Calculated properties

crystal & symmetry & case & functional & remark & result \\
\hline
elementary step CH$_3$C(C)OH* + * → CH$_3$CC* + OH* on Ru(0001) & - & - & r2SCAN+rVV10//rev-vdW-DF2 & not checked against measurements & reaction energy (each species adsorbed separately) -0.61 eV \\
gaseous Ta(NH2)⁻ & - & quartet, anion of: amidotantalum & ωB97X-D3(BJ) & - & Hirshfeld charge on the Ta atom -0.70 e; Hirshfeld charge on the amido ligand -0.30 e; Hirshfeld spin population on the Ta atom 2.94; Hirshfeld spin population on the amido ligand 0.06 \\
reaction InCl(OH$_2$)(g) + e⁻ → InCl(g) + H$_2$O⁺(g) + 2e⁻ & - & - & PBE0-D3(BJ)//ωB97X-D3(BJ) & not checked against measurements & thermochemical threshold energy at 0 K 12.77 eV \\
LiTaO$_3$ & #161 & LiNbO3-type structure, in compression along [10-10], other stresses relaxed & r2SCAN & - & true compressive stress (at 0.8% compressive strain) 1.78 GPa; true compressive stress (at 2% compressive strain) 4.54 GPa; true compressive stress (at 4% compressive strain) 9.38 GPa; true compressive stress (at 6% compressive strain) 14.5 GPa; true compressive stress (at 8% compressive strain) 19.7 GPa; true compressive stress (at 10% compressive strain) 25.2 GPa \\
baddeleyite-type HfO$_2$ & - & Co substituting for Hf (Co$_{\mathrm{Hf}}$), charge +2, spin 3/2, about C1 symmetry, nucleus: O with 1 Co at 1.93 Å and 3 Hf at 2.22 to 2.67 Å, 1.93 Å from the atom with the most spin & r2SCAN on HSE06 geometries & a lower, rearranged state exists; the ground state is unsure; in a test radical the isotropic part was over 25% off the all-electron value & isotropic ¹⁷O hyperfine coupling a -10.8 MHz; axial ¹⁷O hyperfine coupling b (A∥ = a + 2b) -7.28 MHz \\
fragmentation of gaseous V(CF$_3$)Cl$_3$ into VCl$_3$ and CF$_3$⁻ upon electron capture & - & - & r2SCAN-D4//ωB97X-D3(BJ) & not checked against measurements & thermochemical threshold energy at 0 K 0.31 eV \\
single N-for-O substitution in amorphous-phase In$_2$O$_3$ & - & at an O site originally bonded to In at 2.10 Å, In at 2.18 Å, In at 2.21 Å, In at 2.22 Å & DD-PBE0 & a learned potential made the glass; not checked against measurements, and a related check on crystals missed; one site in one model & reaction energy of filling the O vacancy (negative if favourable) (from ½N2, charge +2 when empty and -1 when filled, Fermi level at the conduction band minimum) 1.74 eV \\
dissociative electron attachment to gas-phase CH$_2$FCHF yielding F⁻ and C$_2$H$_3$F & - & parent molecule: 1,2-difluoroethyl radical & r2SCAN-D4//ωB97X-D3(BJ) & not checked against measurements & thermochemical threshold energy at 0 K -1.10 eV \\
single Ni-for-Al substitution in the surface plane of Al$_3$Sc(111) with mixed Al/Sc termination & - & Ni relaxes off the site & rev-vdW-DF2 & - & height of Ni above the clean surface's top atoms -1.06 Å; displacement of Ni from the lattice site 2.02 Å; distance from Ni to the nearest Al 2.36 Å; Bader charge of Ni -2.15 e; largest displacement of a host atom 0.48 Å \\
the gas-phase dissociation C2F3Br⁺ → CFBr + CF2⁺ & - & parent molecule: bromotrifluoroethylene & ωB97M-V//ωB97X-D3(BJ) & not checked against measurements & dissociation energy at 0 K 5.50 eV \\
α-Al$_2$O$_3$(0001), hydroxylated, 15.3 bridging OH groups/nm² & - & reaction O-H* + W(NtBu)2(NMe2)2 → O-W(NtBu)2(NMe2)* + HNMe2 (first ligand exchange), 1.37 nm² cell & r2SCAN+rVV10 & this method missed its lab check on barriers; a lower path may exist; other bonds change too & reverse barrier (from the adsorbed products) 0.48 eV \\
anatase (TiO$_2$) & - & vanadium substituting for Ti, in its lowest form at each charge & r2SCAN & not checked against measurements & transition level above valence band (0/-1) 2.43 eV; pressure coefficient of the transition level's height above the valence band (0/-1) 7 meV/GPa; pressure coefficient of the transition level's depth below the conduction band (0/-1) -11 meV/GPa \\